crystal, space group, method, remark, one-third of the trace of the high-frequency dielectric tensor, "n_avg (long-wavelength limit, mean over directions)"
Sr2TaNO3, Cmcm, PBEsol, doubtful, 5.770, 2.402